Calculated properties

K₂CdBrCl₃ (Cm) by DFT-HSE06 => average volume per atom 30.0 Å³ per atom